{"formula": "AuCr2GaO4", "sg": "C2/m", "case": "-1% biaxial strain in the (001) plane", "xc": "GGA-PBEsol", "remark": "not the ground state", "mean atomic volume [Å3/atom]": 11.4}
{"formula": "BaPbTi₂O₆", "sg": "Amm2", "xc": "r²SCAN", "volumetric mass density [g cm⁻³]": 6.950, "mean nearest-neighbour distance [angstrom]": 2.019, "a-axis length [angstrom]": 7.855, "lattice parameter b [angstrom]": 5.672, "lattice parameter c [angstrom]": 5.752, "average distance from the Ti site to its 6 nearest neighbors [angstrom]": 2.011}
{"formula": "Pd₂TeSeS₂", "case": "isolated sheet, biaxial strain ε_∥ = +1%", "xc": "PBE0@PBE", "remark": "doubtful", "valence band maximum below the vacuum level [eV]": 6.32}
{"formula": "FeNbS₄", "sg": "P-6m2", "case": "non-spin-polarized", "xc": "LDA (VWN)", "remark": "doubtful: it includes the strain energy of another functional's geometry", "energy difference E − E(FM start) [meV per Fe atom]": 10.32}